Ca2OBr2 (P21/c) by r²SCAN, without spin-orbit coupling, over all directions => m_e* 0.38 m_e
Sn5TeS4 (Cmc21) by phonons at Γ and the response to a field (r²SCAN) => static dielectric constant used in AMSET 26.8, effective energy of the polar optical phonons 25 meV
LiGeB6 (Cmce) by r²SCAN+rVV10 => total magnetic moment per atom 0.00 μB per atom
Rb2WO3(TeO3) (R3m), (01-12) surface by DFT-r2SCAN => surface energy per unit area 0.30 J m⁻²
Al6Si6B7N7Se6 (P3) by r²SCAN+rVV10 => ρ 2.91 g/cm^3
YTiSbO6 (P312) by DFT-HSE06 => theoretical E_g (direct) 4.79 eV, theoretical band gap with SOC 4.64 eV
YMn2H (C2/m), double counting: fixed, bands: r2scan, kelvin: 600, wavelength: 5000 by r²SCAN+DMFT at 600 K with a fixed double counting => band gap in the paramagnetic state (DMFT optics) 0.0 eV, 5000 nm optical reflectivity within DMFT 81 %, α(5000 nm) from DMFT 23.4 per μm, ∫σ_DMFT(ω)dω/∫σ_band(ω)dω for ħω below 0.5 eV 76 %, share of incident solar energy absorbed by a flat surface in DMFT 41 %, visible light transmittance of a 10 nm metal film (DMFT) 29 %
Ag3Au3Ta2Te8 (R3m) by DFT-HSE06 => theoretical band gap 1.82 eV
SiPS (Pnma) by DFT-HSE06 => theoretical band gap 1.48 eV
VSbO4 (I41md), temperature: 300, grain: 50 by Boltzmann equation in r²SCAN+U (remark: without scattering by spins) => average lattice thermal conductivity at 300 K from the Boltzmann transport equation with r2SCAN+U 33.14 W/m-K, smallest principal value of the lattice thermal conductivity tensor at 300 K from the Boltzmann transport equation with r²SCAN+U 31.07 W/m-K, lattice thermal conductivity anisotropy κ_max/κ_min at 300 K (r2SCAN+U, BTE) 1.20, average lattice thermal conductivity at 300 K for a grain size of 50 nm (r2SCAN+U) 12.2 W/m-K
Li4ON2 (Imm2) by DFT-r2SCAN => shear elastic modulus 29 GPa, E 72 GPa
dichromium pentoxide (C2/c) by DFT-r2SCAN => cell volume per atom 9.5 Å3/atom
BiCd2BF4 (I-4) by DD-RSH-CAM with spin-orbit coupling => theoretical DD-RSH-CAM minimum direct gap minus fundamental gap 0.13 eV
delafossite LaCuO2, temperature: 300, grain: 50 by DFT-HSE06 => largest eigenvalue of the κ_l tensor at 300 K (HSE06 + BTE) 25.32 W/m-K, average isotopically pure lattice thermal conductivity at 300 K (BTE, HSE06) 18.12 W/m-K, relative weight of the four-phonon channel in the scattering of phonons that carry heat, from HSE06-based Boltzmann transport at 300 K 11.9 %, mean free path above which phonons carry half of the heat at 300 K (Boltzmann transport, HSE06) 182.0 nm, a-axis lattice thermal conductivity at 300 K (BTE, HSE06) 14.41 W/m-K, κ_ph,b (300 K, HSE06 BTE) 14.41 W/m-K
Sc3ZnAl7Ge (Pmmm) by DFT-r2SCAN => theoretical band gap 0.00 eV
Ga7Hf16N16Cl16 (P-3) by r²SCAN+rVV10 => total magnetic moment per atom 0.00 μB per atom
PbMg4GeV2O12 (I212121) by DFT-r2SCAN => bulk modulus K 123 GPa
PbSn2PoTe2 (I4/mmm), carriers: electrons by DFT-HSE06 => HSE06 conduction-band effective mass in the light-mass direction neglecting spin–orbit interaction 0.13 m_e, HSE06 conduction-band effective mass in the heavy-mass direction neglecting spin–orbit interaction 0.15 m_e, assured HSE06 electron DOS effective mass without spin-orbit coupling 0.32 m_e, n-type Fermi surface complexity factor N_v*K* (HSE06 without SOC) 3.6, assured electron complexity factor (HSE06, no SOC) 3.6, minimum vertical CB1–CB2 splitting near the conduction band edge (HSE06, no SOC) 0.43 eV
Hf2Ti2N3 (C2/m) by DFT-r2SCAN => ρ 9.78 g/cm^3, formation energy with respect to competing phases 0 meV per atom, cohesive energy E_c 6.95 eV/atom, DOS(E_F) 0.42 per eV per atom
hafnium titanate (I41/amd) by PBE0 => theoretical band gap 6.13 eV; vs expt.: HfTiO4 (orthorhombic, Pbcn): optical gap 3.42 eV (film, annealed, indirect allowed transition, XPS Hf:Ti 0.38:0.62, optical absorption)
MgAl2As2S (Cmc21) by DFT-HSE06 => formation enthalpy -0.86 eV/atom
MgZn5Be4S10 (Cm) by DFT-r2SCAN => formation enthalpy -1.11 eV/atom
(011) CsNbO2F2 surface (Pc) by DFT-r2SCAN => surface energy per unit area 0.46 J m⁻²
Mg6Si4C4O7 (P-3m1) by DFT-PBEsol => ρ 3.39 g/cm^3, formation energy with respect to competing phases 34 meV per atom
(001) CsIn2SbAs surface (Pnma) by r²SCAN+rVV10 => surface energy per unit area 0.38 J m⁻²
Cd4AsPI2 (Pc), temperature: 300 by Boltzmann equation in r²SCAN+rVV10 => direction-averaged lattice thermal conductivity κ_L at 300 K from dispersion-corrected r2SCAN 0.47 W/m-K, smallest principal value of the lattice thermal conductivity tensor at 300 K from the Boltzmann transport equation with r²SCAN 0.42 W/m-K, ratio of maximum to minimum directional lattice thermal conductivity at 300 K from the Boltzmann transport equation with the r2SCAN functional 1.23, ⟨Γ/ω⟩ (phonon BTE, r2SCAN, 300 K) 6.80 %, coherence fraction κ_C/(κ_P + κ_C) at 300 K from r2SCAN BTE calculations 29.00 %
BaCoTeO6 (P312) by r²SCAN+U => max. atomic moment 0.96 Bohr magnetons, saturation magnetic polarisation J_s 0.00 T, energy advantage of parallel spin alignment over the best alternative arrangement -1 meV per magnetic atom
FeCoPt2 (P4/mmm) by DFT-r2SCAN => cell volume per atom 13.7 Å3/atom
potassium osmate(VI) (Amm2) by r²SCAN+rVV10 => formation enthalpy -1.60 eV/atom
Be3GeAs2Te2 (P-4m2), temperature: 300 by Boltzmann equation in r²SCAN => mean phonon thermal conductivity at 300 K calculated with the r2SCAN functional 43.2 W/m-K, smallest principal value of the lattice thermal conductivity tensor at 300 K from the Boltzmann transport equation with r²SCAN 22.78 W/m-K, ratio of maximum to minimum directional lattice thermal conductivity at 300 K from the Boltzmann transport equation with the r2SCAN functional 2.35, ⟨Γ/ω⟩ (phonon BTE, r2SCAN, 300 K) 0.23 %, coherence fraction κ_C/(κ_P + κ_C) at 300 K from r2SCAN BTE calculations 0.41 %
Sr7CaTa6V2O24 (R32) by DFT-r2SCAN => total magnetic moment per atom 0.10 μB per atom
ZnB4N4 (P-3m1) by DFT-r2SCAN => reflectance difference between polarizations at 633 nm 7 points